With PBEsol+D3(BJ), we obtain for a tetragonal AuAl(100) slab (#140) (13.1 Å thick film) an average DOS within approximately ±0.2 eV of the Fermi level of 0.256 states/eV per atom.